Simulation summary

Crystal  Space group  System  Theory  Calculated E<sub>g</sub> (direct) [eV]
ordered Sc<sub>0.75</sub>Al<sub>0.25</sub>N  Pm-3m, #221  -  r²SCAN  0.812
Ga<sub>4</sub>SnSb<sub>2</sub>Te  I-42m, #121  P = 2 GPa  r²SCAN  0.614